Computed values

compound & symmetry & case & functional & isomeric shift of the ⁵⁷Fe Mössbauer line [mm/s] \\
\hline
AgFeCl5 & P-1 & element: Fe & r²SCAN+rVV10, calibrated & 0.29 \\